{"compound": "Si2GeN4", "space_group": "P21/m", "system": "neutral N vacancy (site 2 of 4), 28-atom cell", "method": "WC", "remark": "doubtful", "net spin moment of the cell [μB]": 0.394, "largest spin moment on one atom [μB]": 0.043}
{"compound": "Mg2ZnO3", "space_group": "P-3m1", "system": "Au substituting for Zn, 1 in 4", "method": "PBEsol+D3(BJ)", "net spin moment of the cell [μB]": 0.994, "largest spin moment on one atom [μB]": 0.484}
{"compound": "ordered W0.5Mo0.5SSe", "space_group": "P3m1", "system": "neutral S-on-Mo antisite defect, 24-atom cell", "method": "hybrid DFT (HSE06)", "remark": "doubtful", "net spin moment of the cell [μB]": 0.500, "largest spin moment on one atom [μB]": 0.104}
{"compound": "ordered KTa0.5Nb0.5O3", "space_group": "P4/mmm", "system": "neutral O vacancy (next to 2 Ta), 30-atom cell", "method": "DFT (LDA)", "remark": "doubtful", "net spin moment of the cell [μB]": 0.269, "largest spin moment on one atom [μB]": 0.028}
{"compound": "ordered Hf0.25Zr0.75O2", "space_group": "Amm2", "system": "Y substituting for Zr (site 2 of 2), 1 in 6", "method": "rVV10", "net spin moment of the cell [μB]": 0.958, "largest spin moment on one atom [μB]": 0.088}
{"compound": "hexagonal CsNiF3", "space_group": "P63/mmc", "system": "neutral Ni vacancy, 30-atom cell", "method": "DFT-PBE", "net spin moment of the cell [μB]": 12, "largest spin moment on one atom [μB]": 1.919}
{"compound": "MgZnO2", "space_group": "P3m1", "system": "neutral Zn vacancy, 36-atom cell", "method": "DFT-PBEsol", "net spin moment of the cell [μB]": 2, "largest spin moment on one atom [μB]": 0.231}
{"compound": "MnO", "space_group": "R-3m", "system": "neutral O vacancy, 28-atom cell", "method": "r2SCAN+rVV10", "net spin moment of the cell [μB]": 0.000, "largest spin moment on one atom [μB]": 4.159}